Calculated properties

According to HISS, an As dangling bond (backed by one As, one Ga and one In) with added H near the interface of Al2O3 on As-terminated In0.5Ga0.5As(001) (at a depth of 0.9 Å in In0.5Ga0.5As, measured from interface 1 between its upper As-terminated (001) face and Al2O3) (remark: one site in one model; a metastable level in HSE06; a lower structure may be missing; includes a wider rearrangement of the stack; the defect moves or rebonds away from this site; the same calculation in HSE06 missed its lab check) has a -1/-2 trap level above the In0.5Ga0.5As valence band edge of 0.21 eV.